{"formula": "bixbyite indium sesquioxide", "sg": "Ia-3, no. 206", "case": "N_O defect, charge +2, spin 1/2, about C1 symmetry, nucleus: In with 5 O at 2.11 to 2.23 Å and 1 N at 2.32 Å, 2.32 Å from the atom with the most spin", "xc": "DD-PBE0 on HSE06 geometries", "NQCC of ¹¹⁵In [MHz]": 147, "spin-up minus spin-down electron count in the atom's Voronoi cell [electrons]": -0.001}